Calculated properties

SiF3 adsorbed on Ir(100) was studied in optB88-vdW//rev-vdW-DF2 (remark: the same calculation in rev-vdW-DF2 missed its lab check), where its formation energy relative to HF(g), SiH$_4$(g) and H$_2$(g) equals -5.40 eV. vacant O site near the junction of GeO$_2$ with the (111) surface of Ge (a-GeO$_2$, 2.3 Å from interface 1, 2-Ge-bonded site, E$_F$ at Ge VBM, chemical potential from the O$_2$ molecule) was studied in r2SCAN meta-GGA (remark: one site in one model; the carrier is trapped on other atoms nearby; not checked against measurements), where its formation energy, charge state -2 equals 4.85 eV.